Calculated properties

MoBr4 adsorbed at 4.0 N(CH3)2 nm⁻² precoverage on the Si-terminated tetragonal MoSi2(112) surface, surface cell area 1.24 nm² / optB88-vdW//rev-vdW-DF2 (remark: the same calculation in rev-vdW-DF2 missed its lab check on clean surfaces; an adsorbed state may be short-lived; it may split as it lands; it binds differently on the clean surface) / adsorption energy relative to that on the clean surface (positive = destabilized): 2.22 eV
gallium zinc oxide (amorphous, 1 Ga per 2 Zn), O atom (bonded to 1 Ga and 3 Zn at 1.84 to 2.09 Å), undefected host, quenched structure no. 7 / HSE06 on r2SCAN geometries (remark: such values missed their lab check; a learned potential made the glass) / nuclear quadrupole coupling constant C_Q of ¹⁷O: 3.53 MHz
regular Si–O bond near the m-HfO2(001)/a-SiO2 interface, 0.6 Å into the amorphous SiO2 from interface 1, total charge 0, reaction: Si-O + NH3 → Si-NH2 + H-O / r²SCAN (remark: one path at one site in one model; the bonds that change differ from those named; not checked against measurements) / reaction energy (negative = exothermic): 0.33 eV
amorphous InGaZnO4 (cooled at 3 K/ps), In atom (neighbours O at 2.13, 2.16, 2.18 and 2.19 Å; H at 1.78 Å; nearest metal Zn at 3.13 Å; 1.78 Å from the defect) at interstitial H (charge -1; as H on metal; nearest metals In at 1.8 Å, Zn at 2.5 Å, Ga at 2.9 Å, In at 3.1 Å and Ga at 3.1 Å) / HSE06 ΔSCF on r2SCAN geometries (remark: not checked against measurements; a learned potential made the glass; usually not the lowest form at this charge; includes a lasting rearrangement of the glass; without the cell's charged background, about 0.2 eV higher per unit of positive charge) / In 3d core-level binding energy shift relative to the In average in the defect-free film: -0.28 eV
dissociation of adsorbed CCHCHC into 2 adsorbed CHC on Ir(100) / harmonic transition-state theory on r2SCAN+rVV10//rev-vdW-DF2 (remark: the same calculation in rev-vdW-DF2 missed its lab check on barriers) / log10 of the forward rate constant in s⁻¹ at 200 °C: -0.5 / log10 of the forward rate constant in s⁻¹ at 300 °C: 1.9 / log10 of the forward rate constant in s⁻¹ at 400 °C: 3.6 / log10 of the backward rate constant in site⁻¹ s⁻¹ at 300 °C and unit coverages: -2.2
reconstructed α-cristobalite SiO2(101) bearing NH2, after substitution of 4.9 NH2/nm² by F, 1.63 nm² surface cell / HSE06//r2SCAN+rVV10 (remark: a rebuilt layer, which a real surface needn't reach; the surface is metastable, as it has a lower form) / vacuum level offset between the modified and unmodified surfaces (modified minus unmodified), referenced to the bulk-like region of the slab: 2.13 eV
zincblende aluminium arsenide, Be–O defect pair (Be_Al–O_As), charge 0, C3v symmetry, local vibrational mode: the 3rd highest of 7 / PBEsol at r2SCAN's lattice (remark: may lie within the host's longitudinal optical band) / harmonic vibrational frequency (64-site supercell, single k-point): 408 cm-1
hydroxylated monoclinic HfO2(-111) surface (2.3 terminal OH/nm², 2.3 bridging OH/nm²), Si atom (bonded to 3 H, and to O of the surface) of intact adsorbed SiH3Cl, 0.76 nm⁻² coverage / PBEsol ΔSCF on r2SCAN+rVV10 geometries (remark: its lab check passed, but had no case like this; partly dissociated, with a bond stretched by over 18%; at best metastable, as a reacted form is lower) / Si 2p3/2 BE (vs. E_vac of the adsorbate-free surface, one-point calibration to experiment): 106.12 eV
cubic scandium trialuminide in Pm-3m, free-standing [110] nanowire (d = 2.03 nm), 110 atoms/cell, cell formula Al82Sc28, 300 K, I ∥ wire axis / RPBE on rescaled r2SCAN geometries (remark: not checked against measurements; a slightly lower magnetic state may exist) / ballistic conductance Gb: 13.1 G₀ / ballistic conductance per unit area: 0.304 ×10¹⁵ S/m² / ballistic conductance per area normalized to the bulk value: 0.542 / conductivity normalised by its bulk value at the same constant τ: 0.179
non-crystalline Ta2O5, one triplet O2 molecule, at one cell's bottleneck, in a ring of 6 Ta and 6 O atoms, centred 1.72 Å from the nearest atom of the undisturbed glass, closest contact O to O 2.51 Å, at the transition state / r2SCAN+rVV10 (remark: a learned potential made the glass; the search can miss sites where the gas takes an electron or reacts) / q_Bader(molecule): -0.11 e / molecular spin moment ratio μ_mol/μ_free: 0.95 / molecular bond length: 1.229 Å / maximum atomic displacement of the glass: 0.85 Å / glass strain energy: 0.39 eV
bare ruthenium (0001) substrate, band of the C-O stretch of CO bonded to W (the higher in wavenumber of 2 such; one mode per cell) at the reacting site after the step W(CO)5* → W(CO)4* + CO* (earlier: W(CO)6 dissociates at its bond to CO), cell area 1.0 nm² / rev-vdW-DF2 (remark: such values missed their lab check in r2SCAN+rVV10; the product may have lower forms) / harmonic vibrational wavenumber ν̃: 2040 cm-1
aqueous-phase complexation reaction TeO(OH)2(H2O) + C6H6O2 ⇌ Te(C6H4O2)(OH)2 + 2 H2O, ligand, in any protonation state: catecholate / DLPNO-CCSD(T)/CBS//B3LYP-D4 plus ωB97M-V/SMD solvation with no outer waters (remark: not checked against measurements, and ωB97M-V/SMD's mean absolute error on binding constants is 9.3 log units) / log10 equilibrium constant (25 °C): 4.4
bare ZnS(110) of the F4̄3m zinc-blende polymorph, etch step *Zn + *SH + HBr(g) → *Zn-Br + H2S(g) (HBr turning SH into H2S; once the site has reacted with 1 HBr), 1.22 nm² surface cell / rev-vdW-DF2//r2SCAN+rVV10 (remark: not checked against measurements) / binding energy of the reactant on the surface before reaction (negative if bound): -0.57 eV / reaction energy at infinite separation of both reactants and products: -0.22 eV / reaction energy from the separated reactants to the adsorbed products, before desorption: -1.13 eV / reaction energy of the product desorption step: 0.91 eV
H-covered Si(110) surface, apart from the reacting sites, reaction Si3H8(g) → Si2H5* + SiH3* (dissociative adsorption) at two top atoms that face each other across a trough (bare Si and bare Si), 1.25 nm² surface cell / transition-state theory on HSE06-D3(BJ)//r2SCAN+rVV10 (remark: r2SCAN+rVV10 missed its lab check on barriers) / log k (base 10, s⁻¹) referenced to the adsorbed state, T = 400 °C: 9.2 / log k (base 10, s⁻¹) referenced to the adsorbed state, T = 600 °C: 10.1 / log k (base 10, s⁻¹) referenced to the adsorbed state, T = 800 °C: 10.6 / log k (base 10, s⁻¹) referenced to the adsorbed state, T = 1000 °C: 11.0
wurtzite aluminium nitride in P63mc, Y–vacancy defect pair (Y_Al–V_N), charge -2, spin 1/2, about Cs symmetry, nucleus: Al with 3 N at 1.93 to 1.98 Å, 2.8 Å from the atom with the most spin / HSE (remark: the isotropic part lacks core polarization) / smallest-magnitude principal component of A(²⁷Al): -52.5 MHz / intermediate-magnitude principal component of A(²⁷Al): -59.7 MHz / aluminum-27 A-tensor principal value with the largest magnitude: -67.7 MHz
polar orthorhombic ZrO2 (S.G. 29, Pca21), 1.56% O site vacancies, uncompensated, (001) film, biaxial strain of 0%, Zr32O63 cell, uniform switching in which the structure passes through the tetragonal phase / r2SCAN+rVV10 (remark: this method missed its lab check; real films switch at far lower fields) / intrinsic coercive field from max. dE/dP along the path, forward switching: 10.6 MV/cm / backward intrinsic coercive field (maximum-slope estimate from the switching path): 10.7 MV/cm
monoclinic zirconium oxide in P21/c, Nb–vacancy defect pair (Nb_Zr–V_O), charge -2, spin 1/2, on the O site with 4 Zr at a mean 2.21 Å, about C1 symmetry, nucleus: Zr with 6 O at 2.02 to 2.35 Å, 3.13 Å from the atom with the most spin / DD-PBE0 on HSE06 geometries (remark: hardly checked against measurements for such a metal; the isotropic part lacks core polarization) / axial hyperfine parameter b of ⁹¹Zr (defined by A∥ = a + 2b): -0.98 MHz
lanthanum-substituted tetragonal HfO2 (P42/nmc) with a cation doping level of 12.5%, a compensating vacancy concentration of 3.12% of O sites and sequential dopant filling of adjacent cation layers parallel to (010) of the ferroelectric phase, no applied stress or strain, modeled with a Hf28La4O62 cell / DFT-LDA (remark: not checked against measurements; the tetragonal cell is distorted, and is tetragonal only on average) / ε∞ (mean): 5.14
reaction Rh(MeCp)(chd)* → Rh(MeCp)* + chd* on Rh(111) precovered with 7.6 CO per nm², 1.57 nm² cell, chd: 1,3-cyclohexadiene / RPBE//rev-vdW-DF2 (remark: the barrier may be too high, as the path starts above the reactants' lowest state; any barrier to entering the layer is left out) / apparent activation barrier, referenced to the gas-phase reactant: 2.38 eV
antipolar orthorhombic (Pbca) Hf0.5Zr0.5O2 doped with 3.12 cat.% Sr, charge-compensated by oxygen vacancies on 1.56% of the O sites, coherent with the (111) plane of the polar phase at +2% biaxial strain, in its own most stable orientation, one SQS supercell (Zr16Hf15SrO63) / DFT-LDA (remark: not checked against measurements) / energy difference from the polar Pca2_1 film, E − E_film(Pca2_1): -4.6 meV per formula unit
(001) silicon with a SiO2 overlayer, Si dangling bond (backed by three Si, a centre of the Pb family) near the interface, 0.9 Å into the Si from interface 1, total charge 0, reaction: Si-F + H2O → Si-OH + HF / HSE (remark: one path at one site in one model; the products have a lower arrangement; not checked against measurements) / final-state energy minus the summed energies of the separate neutral passivated site and gas-phase H2O molecule: 0.50 eV
tetragonal Al3Ru2 in I4/mmm, Co diffusion by exchange with a vacancy, substitutional on the Al site, paired with V_Al / r²SCAN / net atomic charge of Co from Bader analysis, lowest-energy state: -0.42 e / m_Co, lowest-energy state: 1.93 μ_B / relaxation volume in the lowest-energy state: -8.8 Å3 / minimum Co-Ru distance in the ground state: 2.49 Å / minimum Co-Al distance in the ground state: 2.57 Å
ordered Hf0.5Zr0.5O2 in Pc, Sc–W defect pair (Sc_Hf–W_Hf), atomically ordered alloy, global-minimum geometry for each charge state q / DD-r2SCAN (remark: not checked against measurements) / relaxation volume ΔV_rel of the 0 charge state: -3.9 Å3
Ge(100)-(2×1), with one H on each dimer atom, C atom (in C2H5Zn; bonded to 2 H, C and Zn) of the adsorbed product of the step Ge-H* + ZnEt2 → Ge-ZnEt* + C2H6, coverage 0.78 per nm² / PBEsol ΔSCF on r2SCAN+rVV10 geometries (remark: not checked against measurements; the product may have lower forms) / core-level C 1s binding-energy shift relative to C bonded to 2 H, C and Zn in gaseous ZnEt2: -1.09 eV
Rh(CH2CHCH2)(CH2CHCH) adsorbed on Al/Rh-terminated RhAl(110) precovered with 3.0 I per nm², 1.01 nm² cell / rev-vdW-DF2 / smallest bond length between Rh of the adsorbate and Al of the surface: 2.38 Å / d_min(Rh_ads-Rh_surf): 2.73 Å / smallest bond length between C of the adsorbate and Rh of the surface: 2.13 Å / maximum Rh-C bond length within the adsorbate: 2.34 Å / longest carbon-carbon bond length in the adsorbate: 1.46 Å
Li segregant at the N-terminated Cu(111)/TiN(111) coincidence interface, areal solute density 1/0.66 nm⁻², commensurate 4:3 surface cells, θ = 30°, ε(TiN) = -2.4%, -2.4% / RPBE (remark: the same calculation in r2SCAN missed its lab check; an idealized interface, with no sites tried inside the TiN) / effect of solute on work of separation, per solute atom, Rice-Wang (positive = cohesion-enhancing, negative = embrittling), TiN-side fracture surface carrying the solute: -1.24 eV
reaction Co(iPr-amd)2* → Co(CH3CH(CH3)NC(CH3)NC(CH3)CH3)(iPr-amd)* + H* on Co/Si-terminated CoSi(100) precovered with 0.6 iPr-amd per nm², 1.56 nm² cell, iPr-amd: N,N'-diisopropylacetamidinate / optB88-vdW//rev-vdW-DF2 (remark: the same calculation in rev-vdW-DF2 missed its lab check on clean surfaces' barriers; an adsorbed state may be short-lived; DFT didn't follow the whole path) / activation barrier relative to the adsorbed reactant: 1.58 eV
homogeneous gas reaction of Ir(CH2CHCH2)(CO)3 with N2O yielding IrO(CH2CHCH2)(CO)3 and N2 by transfer of an oxygen atom / ωB97X-D3(BJ) / entropy of the singlet transition state for step 1 of 2 relative to the separated reactants at 298 K and 1 bar: -128.0 J/(mol K) / zero-point energy contribution to the transition-state enthalpy relative to the separated reactants (singlet pathway, step 1 of 2): -7.9 kJ/mol
added carbon atom in amorphous TiN, one supercell, at the highest saddle point of the lowest-barrier percolating path, neighbors N 1.44, Ti 2.00, Ti 2.08, Ti 2.24, Ti 2.26, Ti 2.35 Å, no zero-point energy / RPBE on rescaled r2SCAN geometries (remark: not checked against measurements; a site's energy may be too low, if the glass itself settled; a most stable site has a host atom moved to another place, and a lower one may have been missed; for H in metallic glasses such barriers are mostly above the measured ones; a learned potential made the glass) / diffusion energy barrier: 3.32 eV
monoclinic gallia, Zn–vacancy defect pair (Zn_Ga–V_O), charge 0, spin 1/2, on the O site with 3 Ga at a mean 1.91 Å and the Ga site with 6 O at a mean 2.00 Å, about C1 symmetry, nucleus: Zn with 5 O at 1.96 to 2.16 Å, part of the defect, 3.38 Å from the atom with the most spin / r2SCAN on HSE06 geometries (remark: this charge is never the stable one; the isotropic part lacks core polarization) / ⁶⁷Zn Fermi contact parameter a: 9.16 MHz / ⁶⁷Zn dipolar hyperfine coupling T (A∥ = a_iso + 2T): 2.18 MHz
a shorted capacitor of tetragonal (P4mm) KNbO3 (001) between Ir-ended IrAl(001) electrodes, 16 cation planes thick, ending in NbO2 below and KO above, CsCl-type IrAl strained to fit the film, abrupt single-domain model, polarized toward the top interface, reached by spontaneous reversal from the opposite polarity / r2SCAN+rVV10 (remark: not checked against measurements; the electrode is strained by up to 6.1%) / mid-film strain along the film normal, referenced to bulk with identical in-plane lattice constants: -0.4 %
vacuum-separated Hf0.5Zr0.5O2 (001) slab containing 6 cation layers and constructed from the monoclinic structure (space group P21/c), alternate Hf and Zr planes, 2×1 cell, no passivation, 2 Gd for Hf and 1 V_O per 53 Å² of cell area, dopants in the innermost layers / PBEsol on r2SCAN+rVV10 geometries (remark: not checked against measurements; its sign can depend on which middle layer the dopants took) / dopant-induced change in the vacuum energy difference across the slab (surface with higher E_vac before doping minus the opposite surface): -0.54 eV